| crystal | space group | functional | span between the two doping limits [eV] |
|---|---|---|---|
| insoluble anhydrite (CaSO4) | - | derived from HSE06, and from the study of doping limits (r2SCAN, against HSE06's band edges) | 5.13 |
| AgIn3As2Se2 | P-4m2, #115 | derived from HSE06, and from the study of doping limits (r2SCAN+rVV10, against HSE06's band edges) | 0.58 |
| Cu2SnSeS2 | Cmc2_1, #36 | derived from HSE06, and from the study of doping limits (r2SCAN, against HSE06's band edges) | 1.26 |
| α-Zn3P2 | - | derived from HSE06, and from the study of doping limits (r2SCAN, against HSE06's band edges) | 0.92 |